{"compound": "aqueous reaction SiF3-N(SiH3)2 + F⁻ (Si–N cleavage, SiN_x cluster model)", "system": "associative attack at 1 molar etchant, with 6 more water molecules included explicitly", "method": "PBE0-D3(BJ)/SMD//B3LYP-D4", "remark": "this method missed its lab check; the change with temperature is unreliable; ωB97M-V's Si-N barriers are far below those from measured etch rates", "log10 of the per-bond transition state theory rate in s⁻¹ at 80 °C in 1 M etchant": 6.4}
{"compound": "an extra B atom in amorphous Ta4N5", "system": "in one cell, at the most stable site, with nearby atoms N 1.45, N 1.49, N 1.50, Ta 2.61, Ta 2.71, Ta 2.97, Ta 2.99 Å away", "method": "DFT-r2SCAN", "remark": "a most stable site has a host atom moved to another place, and a lower one may have been missed; a learned potential made the glass", "lowest of the three B vibrational frequencies with host atoms fixed [cm⁻¹]": 440, "B local vibrational mode (LVM) frequency (middle of three, fixed host) [cm⁻¹]": 865, "frequency of the highest of three localized B vibrations with the host held fixed [cm⁻¹]": 976}
{"compound": "4H-carborundum", "space_group": "P63mc", "system": "Si vacancy adjacent to Ti substituting for Si (VSi–TiSi), Si(h) and Si(k) sites, total magnetization 3 μ_B (q = -1) and 2 μ_B (q = -2)", "method": "HSE06 + one-dimensional multiphonon theory", "remark": "the same atoms are lower as another defect; the spin is unsure; other routes probably dominate; such values missed their lab check badly, and real capture can be far faster", "electron trapping cross-section at 300 K, direct multiphonon mechanism, trap charge -1 before capture [cm²]": 9e-22, "electron trapping cross-section at 150 K, direct multiphonon mechanism, trap charge -1 before capture [cm²]": 2e-22, "electron trapping cross-section at 450 K, direct multiphonon mechanism, trap charge -1 before capture [cm²]": 2.3e-21, "electron capture coefficient C_n at 300 K by direct multiphonon capture, initial charge state -1 [cm³/s]": 1.8e-14, "apparent activation energy for thermally activated electron capture, from σ_n(T) near 300 K, capture at charge -1 [eV]": 0.06}
{"compound": "cubic diamond (carbon)", "system": "substitutional Mg adjacent to substitutional Be (MgC–BeC), charge -1, spin 1/2, about Cs symmetry, nucleus: Mg with 1 Be at 1.91 Å and 8 C at 1.94 to 2.57 Å, part of the defect, 2.01 Å from the atom with the most spin", "method": "DFT-HSE06", "remark": "the isotropic part lacks core polarization", "²⁵Mg isotropic hyperfine coupling constant [MHz]": 11.6, "b(²⁵Mg) = (A∥ − a)/2 [MHz]": -3.74}
{"compound": "a-Al2O3/a-InGaZn4O7 stack", "system": "O atom (bonded to 1 Ga at 1.82 Å, 1 Zn at 1.87 Å and 1 In at 2.11 Å; 3.9 Å from the defect's centre; 4.3 Å into the amorphous InGaZn4O7 from the interface) at C on O's site with added H (charge -1; 1.6 Å into the amorphous InGaZn4O7 from the interface) in a stack", "method": "DFT-HSE06", "remark": "one small model of the interface", "ground-state intrinsic atomic orbital (IAO) charge on the oxygen atom [e]": -1.03}
{"compound": "Ti2AlN", "space_group": "P63/mmc", "system": "Cl interstitial (Cl_i), energetically preferred site, Cl with 2 Ti and 3 Al neighbors", "method": "DFT-r2SCAN", "remark": "rough, from a coarse k-mesh", "relaxation volume [Å3]": 13.4}
{"compound": "F-covered monoclinic HfO2(-111), 18.3 F atoms/nm²", "system": "reaction Hf* + 4 F* + 3 Sn(acac)2(g) → Hf vacancy + HfF(acac)3(g) + 3 SnF(acac)(g) at a top Hf atom (originally bonded to 6 F; already out on the surface, 6.3 Å from its lattice site), after surface restructuring, in a cell of 1.31 nm²", "method": "rev-vdW-DF2//r2SCAN+rVV10", "remark": "r2SCAN+rVV10 missed its lab check on which materials etch; the surface has many rebuilt forms, and lower ones may exist; the surface is metastable, as it has a lower form", "net reaction energy per atom removed [eV]": 1.24}
{"compound": "amorphous SiO2 with 4.1 F per nm²", "system": "etch step (*O)SiF3 + HF(g) + H2O(g) → *OH + H2O(g) + SiF4(g) (HF breaking the last Si-O back bond, with H2O as the proton's relay; once the site has reacted with 1 HF), at the Si that starts bonded to F at 1.56, F at 1.57, F at 1.57 and O at 1.61 Å, whose 1.61 Å bond breaks, 1.45 nm² cell", "method": "r2SCAN+rVV10", "remark": "one edge is a state of the slab's back; one patch of a glass that a learned potential made; one site of one small amorphous model; the surface is metastable, as it has a lower form", "slab HOMO energy vs. vacuum before the reaction step [eV]": -8.87, "slab conduction band minimum (CBM) including surface states, relative to vacuum, before reaction [eV]": -2.41, "vacuum-aligned highest occupied level of the product slab, free of gaseous products [eV]": -8.32, "E_LUMO of the reacted slab (E_vac = 0, any gas product removed) [eV]": -1.90}
{"compound": "perovskite BaTiO3 with 1 In for Ti and 1 interstitial H in 8 formula units", "system": "lowest arrangement found, stress-free, space group P1, pseudocubic axes a ≤ b ≤ c", "method": "DFT (LDA)", "remark": "not checked against measurements; the cell is polar, so this may be a frozen ferroelectric's response; includes local shifts around the defects", "ionic polarization calculated from formal charges [μC/cm²]": 15.1}
{"compound": "amorphous ZrO2 on amorphous Al2O3", "system": "Zr atom (bonded to 6 O at 2.02 to 2.24 Å; 2.1 Å from the defect's centre; 0.8 Å into the amorphous ZrO2 from the interface) at an O vacancy (charge +2; 1.9 Å into the amorphous ZrO2 from the interface) in a stack", "method": "PBEsol ΔSCF on HSE06 geometries", "remark": "atoms' shifts narrowly missed their lab check; one small model of the interface; includes a wider rearrangement of the stack; atoms move off their sites; the defect has rebonded away from its first site", "XPS binding-energy shift of Zr 3d from the same atom's defect-free value [eV]": 0.57, "initial-state part of the defect-induced Zr 3d BE shift (same atom, with vs. without the defect) [eV]": 0.58, "final-state (screening) contribution to the Zr 3d binding energy shift relative to the same atom in the defect-free structure [eV]": -0.01}
{"compound": "Ru(CH3C(O)CHC(CH2)O)* → Ru* + CH3C(O)CHC(CH2)O* over the Al/Ru-terminated RuAl (110) surface", "method": "optB88-vdW//rev-vdW-DF2", "remark": "the same calculation in rev-vdW-DF2 missed its lab check; the saddle has no imaginary mode on a rigid slab", "forward barrier E_a,fwd, referenced to the adsorbed reactant [eV]": 0.61}
{"compound": "InP(110), clean surface", "system": "band of the Mo-Cl stretch of Cl bonded to Mo (one mode per cell) at the reacting site after the step MoO2Cl2 → MoO2Cl* + Cl*, supercell cross-section 1.5 nm²", "method": "rev-vdW-DF2", "remark": "the product may have lower forms", "ν̃_harm [cm⁻¹]": 436}
{"compound": "gaseous In(iPr)2", "system": "name: diisopropylindium", "method": "G0W0@ωB97X-D3(BJ)//ωB97X-D3(BJ)", "remark": "not checked against measurements", "ionisation energy of occupied level 1, counted from the highest, degenerate levels grouped [eV]": 6.6, "ionisation energy of occupied level 2, counted from the highest, degenerate levels grouped [eV]": 7.8, "ionisation energy of occupied level 3, counted from the highest, degenerate levels grouped [eV]": 8.4, "ionisation energy of occupied level 4, counted from the highest, degenerate levels grouped [eV]": 10.8, "ionisation energy of occupied level 5, counted from the highest, degenerate levels grouped [eV]": 11.5, "ionisation energy of occupied level 6, counted from the highest, degenerate levels grouped [eV]": 11.9}
{"compound": "amorphous In-Ga-Zn oxide (In:Ga:Zn = 1:4:1)", "system": "Ga atom (bonded to 5 O at 1.82 to 2.27 Å), defect-free, quenched sample 4", "method": "r2SCAN with semicore states", "remark": "such values missed their lab check; a learned potential made the glass", "gallium-71 quadrupolar coupling C_Q [MHz]": -22.3}
{"compound": "reaction of [Ge(H2O)4]²⁺ with C2H3O2⁻ in water to give [Ge(C2H4O2)(OH)(H2O)]⁺ and 2 H2O", "system": "ligand, in any protonation state: acetate", "method": "ωB97M-V/C-PCM//B3LYP-D4 with no outer waters", "remark": "the same calculation in ωB97M-V/SMD missed its lab check", "log₁₀ K_bind (25 °C)": 25.3}
{"compound": "CCCHC(CF2)O* → CCCHC(CF)O* + F* step on a θ-CuAl2(101) slab with mixed Al/Cu termination", "method": "harmonic transition-state theory on rev-vdW-DF2", "remark": "this method missed its lab check on barriers", "log₁₀ of the forward rate constant k_f (s⁻¹) at 200 °C": 7.6, "log₁₀ of the forward rate constant k_f (s⁻¹) at 300 °C": 8.4, "log₁₀ of the forward rate constant k_f (s⁻¹) at 400 °C": 9.0, "log10(k_rev/s⁻¹) at 300 °C, per site at unit coverages": -5.9}
{"compound": "zinc-blende GeSi", "system": "Na substituting for Ge (NaGe)", "method": "DFT-r2SCAN", "remark": "the spin is unsure", "number of unpaired electrons in the 0 charge state": 1, "m_loc(Na), q = 0, PAW-sphere projection [Bohr magnetons]": 0.01}
{"compound": "intermediate in the aqueous cleavage of the Si-O bond of Si(CH3)3-OH (a cluster model of a low-k organosilicate) by water (helped by H3PO4)", "system": "3 further explicit waters, etchant at 1 mol/L, associative path; at this point: adduct", "method": "B3LYP-D4/C-PCM", "silicon–oxygen separation along the bond to the leaving group [Å]": 2.114}
{"compound": "lead zirconate titanate 50/50 (Pb2ZrTiO6)", "space_group": "R3m", "system": "Ga substituting for Ti (GaTi), Δμ_i = 0 for all elements, relative to the elemental phases", "method": "r2SCAN with HSE06 band edges", "remark": "not checked against measurements", "ground-state defect charge for E_F − E_V = E_g/2 [e]": -1}
{"compound": "tetragonal strontium titanium trioxide", "system": "Re substituting for Ti (ReTi), net magnetization 2 μB (q = +1), 3 μB (q = 0)", "method": "r2SCAN + one-dimensional multiphonon theory with HSE06 coupling", "remark": "the carrier changes its orbital on the way; depends on the cell's size; may include a distortion of the host itself; such values missed their lab check badly, and real capture can be far faster", "electron trapping cross-section at 300 K, direct multiphonon mechanism, trap charge +1 before capture [cm²]": 9.3e-15}
{"compound": "m-zirconium(IV) oxide", "system": "H interstitial adjacent to Y substituting for Zr (H_i–Y_Zr), charge 0, atom: O with 1 H at 0.98 Å, 2 Zr at 2.17 to 2.27 Å, 1 Y at 2.27 Å and 1 O at 2.58 Å, 1.0 Å from the defect", "method": "PBEsol ΔSCF on r2SCAN geometries", "remark": "such values missed their lab check", "O 1s core-level shift relative to the same site in the perfect crystal [eV]": 1.91, "O 1s BE shift referenced to the mean over O sites in the pristine host [eV]": 1.69}
{"compound": "reaction Zr(C2H5)I3* → ZrI3* + C2H5* on Al-terminated D0₂₃-ZrAl3(110)", "method": "harmonic transition-state theory on optB88-vdW//rev-vdW-DF2", "remark": "the same calculation in rev-vdW-DF2 missed its lab check on barriers", "log₁₀ of the forward rate constant k_f (s⁻¹) at 200 °C": 7.5, "log₁₀ of the forward rate constant k_f (s⁻¹) at 300 °C": 8.6, "log₁₀ of the forward rate constant k_f (s⁻¹) at 400 °C": 9.3, "log10(k_rev/s⁻¹) at 300 °C, per site at unit coverages": 8.9}
{"compound": "ALD surface step MoF6* + B* → MoF5* + BF* on Mo(110) with 23.2 nm⁻² of preadsorbed B", "system": "cell cross-section 1.12 nm^2", "method": "harmonic transition-state theory on rev-vdW-DF2", "remark": "this method missed its lab check on clean surfaces' barriers; a ligand has nearly left the adsorbed molecule; the path's real top is probably higher; only an estimate, as no saddle converged", "log10(k_rev/s⁻¹) at 300 °C, per site at unit coverages": -1.8}
{"compound": "freestanding (001)-oriented tetragonal HfO2 (P42/nmc) thin film with a thickness of 6 cation layers", "system": "hkl in the 3.6 × 3.6 × 5.2 Å cell setting, 1 NH3/25 Å² adsorbed on each face", "method": "r2SCAN on r2SCAN+rVV10 geometries", "remark": "not checked against measurements; the film left that phase as it relaxed, and what it became depends on the search", "surface excess energy per unit area relative to the parent crystal and gaseous NH3 at 0 K, averaged over both sides [J/m2]": 0.426}